DFT results

Crystal	Space group	Case	Method	Remark	Result
WNbS4	P-6m2, no. 187	neutral vacancy on the niobium sublattice, 24-atom supercell, referenced to the pure elements	LDA	doubtful: it includes the strain energy of another functional's geometry	defect formation energy 5.92 eV
VMo4	R-3m, no. 166	-	r²SCAN	-	density of states within about 0.4 eV of the Fermi level 0.524 states/eV per atom